orthorhombic BaCu2S2, (001) surface plane, 20.4-Å-thick slab; PBEsol; surface energy σ 0.7 J/m²
SrMnRhGe2 (space group I-4m2), (100) surface, 8.2 Å film; HSE06 (remark: doubtful: it includes the strain energy of another functional's geometry); surface energy σ 1.1 J/m²
Sc4Zn3Si (space group R-3m), (10-10) surface, 5.4 Å film; PET-OMat-S (machine-learned potential); surface energy σ 1.3 J/m²
Ta2WMo3N4 (space group P4mm), O_N defect (site 2 of 4), substituted fraction x = 1/16; PBEsol+DMFT; long-time d-shell moment in the paramagnet (maximum over sites) 0.085 μ_B; largest equal-time local magnetic moment of any d shell 1.696 μ_B
UNiO4 (space group Imma); TM; theoretical largest gap near E_F 0.954 eV; theoretical energy separation between the highest filled and lowest empty states 0.954 eV
CaNbPd6 (space group P4/mmm), neutral Pd vacancy (next to 2 Ca, 2 Nb and 8 Pd), 32-atom cell; r2SCAN; average outward displacement of the defect's nearest neighbors -0.032 Å; maximum atomic displacement in the host lattice 0.144 Å
Hf3NbC4 (space group Cmmm), neutral V_C defect (next to 5 Hf and 1 Nb), relative to the pure elements, supercell of 32 atoms; r2SCAN+SOC (remark: doubtful: it includes the strain energy of another functional's geometry); formation energy 1.5 eV
InAuCuBi (space group P3m1), (11-20) surface, 8.7 Å film; rev-vdW-DF2; density of electronic states g(E) within roughly 0.2 eV on either side of the Fermi level 0.546 states/eV per atom
TiTaMoIr (space group F-43m); PET-MAD-S 1.6 (machine-learned potential); volume 16 Å^3/atom
Ta2Si (space group I4/mcm); r2SCAN-L; density of electronic states g(E) within roughly 0.4 eV on either side of the Fermi level 0.576 states/eV per atom
ZrS2 (space group C2/m), neutral V_S defect (site 2 of 3), 36-atom supercell, S-rich conditions; PBEsol (remark: doubtful: it relaxed to a cell whose proportions differ from the given one's by over 8%); formation energy 2.9 eV
In2GaAs2Sb (space group I-4m2), (100) surface plane, 6.4-Å-thick slab; r2SCAN; mean nearest-neighbour (NN) spacing 2.595 Å; film thickness measured between the outermost atomic centers 5.184 Å; shortest interatomic distance 2.456 Å
KCu2BiCl6 (space group R-3), neutral V_Bi defect, relative to the pure elements, supercell of 40 atoms; HSE06 (remark: doubtful: it includes the strain energy of another functional's geometry); formation energy 3.0 eV
Sc4BiSe3 (space group Pmmm); r2SCAN; density of electronic states g(E) within roughly 0.4 eV on either side of the Fermi level 0.582 states/eV per atom
In5GeSe3S (space group Cm); r2SCAN; volume 24 Å^3/atom
ordered Ta0.75Nb2.25Cr (space group Pm-3m); PBEsol; volume 16 Å^3/atom